Simulation summary

crystal & symmetry & system & functional & remark & result \\
\hline
trigonal MoCrN$_2$ & P3m1 & - & PBEsol & - & lattice parameter along the a axis 2.758 Å; unit-cell edge length c 10.75 Å \\
L12 Cu$_3$Pd & Pm-3m & platinum atom occupying a palladium lattice site ($\mathrm{Pt_{Pd}}$), substituted fraction x = 1/8 & PBE & - & lattice parameter along the a axis 3.729 Å; ⟨d$_{NN}$⟩ (dopant site, 12-fold coordination) 2.637 Å; change in cell volume per atom 0.069 % \\
monoclinic Ga$_2$Sc$_3$N$_5$ & C2/m & (100) surface plane, 4.5 Å thick film & r2SCAN & doubtful: it includes the strain energy of another functional's geometry & E$_{surf}$ 3.14 J/m2 \\
monoclinic aluminum tantalate & C2/m & (100) surface plane, 5.8 Å thick film & PBEsol & - & mean distance to the closest neighbouring atom 1.847 Å; height difference between the highest and lowest nuclei in the film 4.086 Å; smallest interatomic separation 1.799 Å \\